OH-terminated amorphous SiO₂ (4.1 OH nm⁻²), MoCl5 adsorbed on a full inhibitor layer of 2,2,6,6-tetramethyl-3,5-heptanedione (enol) (bound by Hthd + OH* → C11H19O2* + H2O; 1.4 per nm²), less one molecule per cell,, 1.45 nm² cell, gas at 10 Pa
functional: transition-state theory on r2SCAN+rVV10
remark: not checked against measurements; one patch of a glass that a learned potential made; the slab has a lower form; with estimated vibrations
log10 of the equilibrium fractional coverage by the intact molecule, ignoring reactions (400 °C): -4.4

W(110) (clean surface), tetrakis(tert-butoxo)hafnium adsorbed on a full inhibitor layer of butanethiol (bound by BuSH → C4H9* + S* + ½ H2; 2.7 per nm²), 1.48 nm² cell, gas at 10 Pa
functional: transition-state theory on r2SCAN+rVV10
remark: not checked against measurements; the inhibitors move aside, over an unknown barrier; with estimated vibrations
log10 of the equilibrium fractional coverage by the intact molecule, ignoring reactions (250 °C): -8.8

Ru(0001) (clean surface), RuO4 adsorbed on a full inhibitor layer of C6H6 (bound by C6H6 → C6H6*; 2.5 per nm²), 1.57 nm² cell, gas at 10 Pa
functional: transition-state theory on r2SCAN+rVV10
remark: not checked against measurements; with estimated vibrations
log10 of the equilibrium fractional coverage by the intact molecule, ignoring reactions (250 °C): 0.0

a-Si₃N₄ surface bearing 4.3 NH₂ groups and 4.3 NH groups per nm², tricarbonyl(2,3-dimethylbutadiene)ruthenium adsorbed on a full inhibitor layer of acetylacetone (enol) (bound by Hacac + NH2* → C5H7O2* + NH3; 3.4 per nm²), less one molecule per cell,, 1.16 nm² cell, gas at 10 Pa
functional: transition-state theory on optB88-vdW//r2SCAN+rVV10
remark: not checked against measurements; one patch of a glass that a learned potential made; the slab has a lower form; with estimated vibrations
log10 of the equilibrium fractional coverage by the intact molecule, ignoring reactions (250 °C): -5.0

bare Cu(111), bis(cyclopentadienyl)ruthenium adsorbed on a full inhibitor layer of ethanol (bound by EtOH → C2H5O* + ½ H2; 4.7 per nm²), less one molecule per cell,, 1.48 nm² cell, gas at 10 Pa
functional: transition-state theory on optB88-vdW//r2SCAN+rVV10
remark: not checked against measurements; with estimated vibrations
log10 of the equilibrium fractional coverage by the intact molecule, ignoring reactions (250 °C): -5.9

OH-terminated amorphous TiO₂ (4.1 OH nm⁻²), H2 adsorbed on a full inhibitor layer of acetic acid (bound by AcOH + OH* → C2H3O2* + H2O; 4.1 per nm²), 1.46 nm² cell, gas at 10 Pa
functional: transition-state theory on HSE06-D3(BJ)//r2SCAN+rVV10
remark: r2SCAN+rVV10 missed its lab check on layers' densities and losses; one patch of a glass that a learned potential made
log10 of the equilibrium fractional coverage by the intact molecule, ignoring reactions (250 °C): -7.7

amorphous Al2O3 with 7.2 OH per nm², Mo(CO)6 adsorbed on a full inhibitor layer of 1,2,4-triazole (bound by triazole + OH* → C2H2N3* + H2O; 2.7 per nm²), 1.11 nm² cell, gas at 10 Pa
functional: transition-state theory on rev-vdW-DF2//r2SCAN+rVV10
remark: not checked against measurements; one patch of a glass that a learned potential made; the slab has a lower form; with estimated vibrations
log10 of the equilibrium fractional coverage by the intact molecule, ignoring reactions (250 °C): -7.2

clean TiN(100), H2 adsorbed on a full inhibitor layer of 3-hexyne (bound by hexyne → C6H9* + ½ H2; 2.8 per nm²), 1.78 nm² cell, gas at 10 Pa
functional: transition-state theory on rev-vdW-DF2//r2SCAN+rVV10
remark: r2SCAN+rVV10 missed its lab check on layers' densities and losses
log10 of the equilibrium fractional coverage by the intact molecule, ignoring reactions (250 °C): -9.0

amorphous HfO2 with 6.7 OH per nm², 3-hexyne adsorbed, 1.19 nm² cell, gas at 10 Pa
functional: transition-state theory on rev-vdW-DF2//r2SCAN+rVV10
remark: not checked against measurements; one patch of a glass that a learned potential made
log10 of the equilibrium fractional coverage by the intact molecule, ignoring reactions (250 °C): -6.1

GaN(0001) with three OH and one H₂O per four surface Ga atoms, (dimethylamino)trimethylsilane adsorbed, 1.05 nm² cell, gas at 10 Pa
functional: transition-state theory on r2SCAN+rVV10
remark: not checked against measurements; the polar slab has an unscreened field; the slab has a lower form
log10 of the equilibrium fractional coverage by the intact molecule, ignoring reactions (250 °C): -8.1

bare Co(0001), acetic acid adsorbed, 0.84 nm² cell, gas at 10 Pa
functional: transition-state theory on rev-vdW-DF2//r2SCAN+rVV10
remark: this method missed its lab check on desorption
log10 of the equilibrium fractional coverage by the intact molecule, ignoring reactions (250 °C): -5.8

Mo(110) (clean surface), Mo(CO)6 adsorbed on a full inhibitor layer of ethanethiol (bound by EtSH → C2H5S* + ½ H2; 5.9 per nm²), 1.54 nm² cell, gas at 10 Pa
functional: transition-state theory on r2SCAN+rVV10
remark: not checked against measurements; with estimated vibrations
log10 of the equilibrium fractional coverage by the intact molecule, ignoring reactions (250 °C): -8.9